First-principles data

DFT (r2SCAN) predicts that KCu6P2 in P4/mmm, #123 has an ε2^inter(0.5 eV) of 8.4, an ε2^inter(0.75 eV) of 6.9, an ε2^inter(1 eV) of 5.2, an ε2^inter(1.25 eV) of 6.4, an ε2^inter(1.5 eV) of 8.0 and an ε2^inter(2 eV) of 9.8.
DFT (r2SCAN) gives Y2Pd3Au2 in C2/m, #12 a single-crystal elastic constant C44 of 66.7 GPa, a single-crystal elastic constant C55 of 35.2 GPa, a single-crystal elastic constant C66 of 56.8 GPa, a single-crystal elastic constant C15 of -16.8 GPa, a single-crystal elastic constant C25 of -2.8 GPa and a single-crystal elastic constant C35 of -5.8 GPa.
DFT (r2SCAN) gives CaAuZnGe2 in I-4m2 a N(EF) including spin-orbit coupling of 0.21 per eV per atom.
r²SCAN+rVV10 gives RbLiThCl6 in P-31c an energy separation ΔE to the next valence band of 0.00 eV.
r²SCAN + SOC gives PbCd3(CO3)4 in R32, #155 an energy separation of the spin-split valence bands of 0.00 meV, a conduction-electron spin splitting of 88 meV and a conduction-band spin-splitting coefficient α of 0.28 eV Å.
r²SCAN+rVV10 predicts that Tl2BaNbCl8 in P2/m, #10 has an average Bader volume per Tl atom of 31.5 Å³, an average Bader volume per Ba atom of 28.0 Å³, an average Bader volume per Nb atom of 12.3 Å³ and an average Bader volume per Cl atom of 31.0 Å³.
DFT (r2SCAN) gives Rh2AuIn in P4/mmm a plasma frequency of 4.52 eV, a square root of the mean-square Fermi velocity of 4.35 ×10⁵ m/s, a resistivity–mean free path product (ρλ) of 12.0 ×10⁻¹⁶ Ω m², a ħω_p,min of 4.49 eV, a maximum Drude plasma frequency of 4.54 eV and a ρλ product along the best axis of 11.6 ×10⁻¹⁶ Ω m².
r²SCAN+rVV10 predicts that C6H9N5Pd in P-1, #2 has a NN N–H separation of 1.02 Å, a NN C–H separation of 1.09 Å, a NN C–N separation of 1.16 Å and a NN Pd–C separation of 1.95 Å.